Formula, Symmetry, Theory, Result
CaV4O6, P21/m, r2SCAN+U, distance to the next valence band of its spin 0.00 eV
Co5NiPt4, "Pmmm, No. 47", r2SCAN, states at Fermi level with spin-orbit coupling 0.67 per eV per atom; cohesive energy with spin-orbit coupling 4.92 eV/atom
TiPtZn, "P-62m, No. 189", r2SCAN, field gradient Vzz (Ti) -1.71 ×10²¹ V/m²; field gradient's asymmetry (Ti) 0.15; quadrupole coupling size (Ti) 10.2 MHz; highest NQR line (Ti) 2.18 MHz; field gradient Vzz (Zn) 4.46 ×10²¹ V/m²; field gradient's asymmetry (Zn) 0.37
Zr2MnSi2, C2/m, r2SCAN, field gradient Vzz (Mn) -2.30 ×10²¹ V/m²; field gradient's asymmetry (Mn) 0.38; quadrupole coupling size (Mn) 18.4 MHz; highest NQR line (Mn) 5.37 MHz
Ag3NpCl8, "R-3m, No. 166", r2SCAN+rVV10, "band centre from the Fermi level (filled shells, Cl 3p) -2.84 eV"
V3Sb2, C2/m, r2SCAN, plasma frequency 2.33 eV; rms Fermi velocity 2.83 ×10⁵ m/s; resistivity times mean free path 27.5 ×10⁻¹⁶ Ω m²; lowest plasma frequency 1.91 eV; highest plasma frequency 2.55 eV; resistivity times mean free path along best axis 22.9 ×10⁻¹⁶ Ω m²
SrCoTaO5, "C2/c, No. 15", r2SCAN+U, "electrons per atom (filled shells, Co 3d) 6.8; band centre from the valence band top (filled shells, Co 3d) -4.46 eV; electrons per atom (filled shells, Ta 5d) 2.3; band centre from the valence band top (filled shells, Ta 5d) -3.91 eV; electrons per atom (filled shells, O 2p) 5.1; band centre from the valence band top (filled shells, O 2p) -2.49 eV"
YPdAl3, "Pnma, No. 62", r2SCAN, field gradient Vzz (Y) 4.24 ×10²¹ V/m²; field gradient's asymmetry (Y) 0.77; field gradient Vzz (Pd) 2.10 ×10²¹ V/m²; field gradient's asymmetry (Pd) 0.77; quadrupole coupling size (Pd) 33.5 MHz; highest NQR line (Pd) 9.22 MHz
Zn2NiWO6, "P21/c, No. 14", r2SCAN+U, electron mass (at 2° from a) 1.5 m_e; electron mass (along b) 2.2 m_e; electron mass (at 2° from the normal to the ab plane) 2.4 m_e
BaFeCoAs2, "I-4m2, No. 119", r2SCAN, Neel temperature 564 K; mean field temperature 942 K; Curie Weiss temperature -518 K; magnon bandwidth 231 meV; fastest magnon speed 85 km/s; slowest magnon speed 36 km/s
Sc4RhZn2Ga, "R-3m, No. 166", r2SCAN, field gradient Vzz (Rh) 0.95 ×10²¹ V/m²; field gradient's asymmetry (Rh) 0.00; field gradient Vzz (Zn) 0.67 ×10²¹ V/m²; field gradient's asymmetry (Zn) 0.00; quadrupole coupling size (Zn) 1.98 MHz; highest NQR line (Zn) 0.594 MHz
Y6Ir2Te3Se, "C2/m, No. 12", r2SCAN+rVV10, plasma frequency 1.60 eV; rms Fermi velocity 2.99 ×10⁵ m/s; resistivity times mean free path 63.2 ×10⁻¹⁶ Ω m²; lowest plasma frequency 1.34 eV; highest plasma frequency 1.82 eV; resistivity times mean free path along best axis 48.9 ×10⁻¹⁶ Ω m²